First-principles data

PBE+D3(BJ) gives an isolated sheet of orthorhombic TNSe (2 ML) a mean nearest-neighbour (NN) spacing of 2.468 Å, an out-of-plane distance between the outermost atoms of 10.77 Å and a mean interlayer spacing ⟨d⟩ of 6.377 Å.
r²SCAN+D3(BJ)-ATM gives an isolated sheet of tungsten molybdenum selenide (WMoSe$_4$) [#59] (5 ML) an energy of cleavage of 0.33 J/m2.
DFT-PBEsol gives Ag substituting for Pd in CaPdBr6 [R-3] (1 in 4) a calculated maximum gap around the Fermi energy of 0.487 eV and a calculated E$_{LUMO}$ − E$_{HOMO}$ of 0.000 eV.
PBE0@PBE gives an isolated sheet of WSTe [#160] (2 ML) (remark: doubtful) an IP of 6.27 eV.
MACE-MPA-0 (machine-learned potential) gives CsAlS2 [Fd-3m] a volume of 33.7 Å3/atom.
As measured, bulk ZnS (2H, P63mc) has a band gap of 3.91 eV (2 K, gap at Gamma). DFT-PBEsol gives hexagonal zinc monosulfide(10$\bar{1}$0) surface (16.7 Å thick film) a calculated band gap of 2.05 eV.
MACE-MPA-0 (machine-learned potential) predicts that Ti$_2$Mo$_2$CN$_3$ [#44] has an enthalpy of formation of -0.82 eV/atom.
DFT-PBE gives a sheet of MoW2S3Te3 a mean nearest-neighbour (NN) spacing of 2.530 Å, an out-of-plane distance between the outermost atoms of 3.384 Å, a lattice parameter along the a axis of 5.835 Å, a W–neighbour distance averaged over the 6 closest atoms of 2.582 Å and a Mo–neighbour distance averaged over the 6 closest atoms of 2.585 Å.
DFT (r2SCAN) predicts that the (110) face of lithium nitride hydride (Li$_4$NH) [#88] (6.8 Å thick film) has a specific surface energy of 0.85 J/m2.
DFT-PBEsol predicts that a film, in (11$\bar{2}$0) orientation, of tantalum(IV) carbide (TaC) (t ≈ 8 Å, outermost Ta atoms replaced with V) has a workfunction of 4.02 eV.
DFT (r2SCAN) predicts that Cd2SSe [Cm] has a lattice parameter along the a axis of 15.69 Å, a unit-cell parameter b of 4.255 Å and a lattice parameter c of 10.12 Å.
MACE-MPA-0 (machine-learned potential) gives MoGeSi [I4mm] a lowest optical phonon frequency at Γ (imaginary shown as negative) of 177.6 1/cm.
PBE+D3(BJ) gives BiSbSeTe$_2$ [#160] (remark: doubtful: the gap is so narrow that the bands may be crossed or inverted) a calculated band gap of 0.14 eV.
rev-vdW-DF2 gives Ti$_2$CN [#166] (remark: doubtful: it includes the strain energy of another functional's geometry) an enthalpy of formation of -1.49 eV/atom.
DFT (r2SCAN) gives ThIr2 [Fd-3m] a density of states N(E) averaged over approximately E$_F$ ± 0.4 eV of 0.791 states/eV per atom.
DFT (LDA) gives SnSi$_2$Ge$_3$(010) surface [#44] (d$_{slab}$ = 18.0 Å, hydrogen termination) a slab thickness between the outermost non-H nuclei of 16.20 Å and a minimum pair distance r$_{min}$ (H atoms omitted) of 2.362 Å.